First-principles data

Q: What does RPBE give for an O vacancy near the interface of HfO2/SiO2 on Si0.75Ge0.25(001) strained to Si (0.3 Å into the Si0.75Ge0.25 from interface 1, the upper (001) face of Si0.75Ge0.25 against SiO2, total charge 0, reaction: Si-Si + NH3 → Si-NH2 + H-Si) (remark: one path at one site in one model; not checked against measurements)?
A: The energy change from the isolated neutral site and gaseous NH3 to the initial state is -1.24 eV, the E_TS relative to neutral site + NH3(g) is 2.53 eV and the energy change from the isolated neutral site and gaseous NH3 to the final state is 1.31 eV.